clean Ru(0001), intact adsorbed tricarbonyl(1,3-cyclohexadiene)ruthenium, surface coverage 0.99 nm⁻² | r2SCAN on r2SCAN+rVV10 geometries (remark: at best metastable, as a reacted form is lower) | work function with the adsorbate 4.17 eV
clean Cu(111), intact adsorbed BuOH, surface coverage 1.14 nm⁻² | r2SCAN on r2SCAN+rVV10 geometries | work function with the adsorbate 3.85 eV
Mo(110)-(2×1) with 0.5 ML of O in threefold hollow sites, intact adsorbed imidazole, surface coverage 0.89 nm⁻² | r2SCAN on r2SCAN+rVV10 geometries (remark: at best metastable, as a reacted form is lower) | work function with the adsorbate 3.45 eV
(111)-oriented TiN with O on every N site of the next growth layer and H attached to one of every three such O atoms, reacted NH2 (turned into NH3 (with H from the slab, with no bond to the surface)), surface coverage 1.08 nm⁻² | r2SCAN on r2SCAN+rVV10 geometries (remark: an idealized termination; other products may be lower) | work function with the adsorbate 3.24 eV
NiAl(110) (clean surface), intact adsorbed O3, surface coverage 1.08 nm⁻² | r2SCAN on r2SCAN+rVV10 geometries (remark: at best metastable, as a reacted form is lower) | work function with the adsorbate 5.09 eV
bare C54-TiSi2(001), intact adsorbed SiH2Cl2, coverage 0.64 per nm² | r2SCAN on r2SCAN+rVV10 geometries (remark: the thin slab distorts; the surface is metastable, as it has a lower form; at best metastable, as a reacted form is lower) | work function with the adsorbate 4.53 eV
bare Rh(111), intact adsorbed benzene, coverage 1.01 per nm² | r2SCAN on r2SCAN+rVV10 geometries | work function with the adsorbate 4.13 eV
bare Ir(111), intact adsorbed BCl3, coverage 0.98 per nm² | r2SCAN on r2SCAN+rVV10 geometries (remark: at best metastable, as a reacted form is lower) | work function with the adsorbate 5.61 eV
RuAl(110) (clean surface), reacted SF6 (split into F3S (on Ru), 2 × F (on Al and Ru) and F (on Al)), surface coverage 1.00 nm⁻² | r2SCAN on r2SCAN+rVV10 geometries (remark: other products may be lower) | work function with the adsorbate 5.27 eV
bare NiSi(010), in the setting Pnma, whose b is the shortest axis, intact adsorbed EtCOOH, coverage 0.89 per nm² | r2SCAN on r2SCAN+rVV10 geometries (remark: the thin slab distorts; the surface is metastable, as it has a lower form; at best metastable, as a reacted form is lower; a bond of the surface opens) | work function with the adsorbate 4.53 eV
pristine CoSi2(111) terminated by a complete Si–Co–Si triple layer, intact adsorbed SiMe3(OMe), surface coverage 0.91 nm⁻² | r2SCAN on r2SCAN+rVV10 geometries | work function with the adsorbate 3.84 eV
clean W(110), reacted NH2 (split into NH (on W) and H (on W)), surface coverage 0.88 nm⁻² | r2SCAN on r2SCAN+rVV10 geometries (remark: other products may be lower) | work function with the adsorbate 4.60 eV
clean, distorted cubic TaN(100) surface, intact adsorbed N2O, surface coverage 0.65 nm⁻² | r2SCAN on r2SCAN+rVV10 geometries (remark: the thin slab distorts; the surface is metastable, as it has a lower form; at best metastable, as a reacted form is lower) | work function with the adsorbate 3.95 eV
clean Co(0001), reacted Si2H6 (split into H4Si2 (on Co) and 2 × H (on Co)), surface coverage 1.19 nm⁻² | r2SCAN on r2SCAN+rVV10 geometries (remark: other products may be lower) | work function with the adsorbate 4.56 eV